First-principles data

At the DFT-HSE06 level, tetragonal ordered Cu₂Te₀.₅Se₂.₅ in I4/m shows a calculated band gap of 0.00 eV.

According to revTPSS, cubic OsMoTa₂ in Fm-3m ((111)-plane biaxial strain: +1.5%) has a calculated band gap of 0.00 eV.

According to DFT-HSE06, monoclinic VZr₂HfN₄ in Cm (uniaxial strain ∥ [100]: +0.75%) has a calculated band gap of 0.00 eV.

According to HSEsol, orthorhombic ordered Hg₀.₇₅Zn₀.₂₅Te in Pmm2 has a calculated band gap of 0.26 eV.

At the HSEsol level, trigonal ZnCuLuAs₂ in P3m1 shows a calculated band gap of 0.52 eV.

According to DFT-r2SCAN, tetragonal PdZrSc₂ in P4/mmm ((001)-plane biaxial strain: -1%) has a calculated band gap of 0.00 eV.

At the r2SCAN0 level, tetragonal GaNa₂H₅ in P4/mmm (in the unit cell of Na₂AlH₅) shows a calculated band gap of 2.34 eV.

At the HSE12s level, B7NP6 in I-4m2 shows a calculated band gap of 1.28 eV.

According to LAK, hexagonal HgAuHf₄C₂ in P-6m2 has a calculated band gap of 0.00 eV.

According to DFT-PBEsol, monoclinic MnTi₂Se₃S₃ in Cm has a calculated band gap of 0.00 eV.

According to DFT-HSE06, hexagonal Ni₅Ir in P-62m has a calculated band gap of 0.00 eV.

At the BEEF-vdW level, tetragonal NiUSb₂ in P4/nmm (remark: not the ground state) shows a calculated band gap of 0.00 eV.

At the DFT-PBEsol level, cubic ordered Zr₀.₂₅Ti₀.₇₅N in Pm-3m shows a calculated band gap of 0.00 eV.

According to WC, tetragonal Ni₄Pt₄MnFe in P4mm (remark: not the ground state) has a calculated band gap of 0.00 eV.

According to mBEEF, tetragonal NpTe₂ in P4/nmm has a calculated band gap of 0.00 eV.

At the HISS level, monoclinic Pt₂WSe₃Te₃ in Cm (at p = 4 GPa) shows a calculated band gap of 0.00 eV.

At the DFT-r2SCAN level, orthorhombic Al₂ScBP₄ in Imm2 (in the unit cell of GaAl₂BP₄) shows a calculated band gap of 0.00 eV.

At the DFT-r2SCAN level, cubic Sc₄GeTe₃ in Pm-3m ((001)-plane biaxial strain: +2%) shows a calculated band gap of 0.00 eV.

According to DFT-HSE06, tetragonal GaPd₅Zr in P4/mmm (uniaxial strain ∥ [001]: +2%) has a calculated band gap of 0.00 eV.

At the DFT-HSE06 level, tetragonal AlIn₄P₄As in I-4m2 shows a calculated band gap of 1.53 eV.

At the vdW-DF2 level, hexagonal Ni₃N ((10-10)-plane biaxial strain: +1%) shows a calculated band gap of 0.00 eV.

At the DFT-HSE06 level, orthorhombic WNbTaHfSi₂ in Ama2 shows a calculated band gap of 0.00 eV.

According to HISS, tetragonal BiFeCu in P4/nmm (uniaxial strain ∥ [001]: +1.6%) has a calculated band gap of 0.00 eV.

At the HISS level, orthorhombic Cr₂O₃ in Immm (spiral order, spins rotating in 120° steps) shows a calculated band gap of 4.87 eV. Experimentally, Cr2O3 (R-3c) has a band gap of 3.4 eV.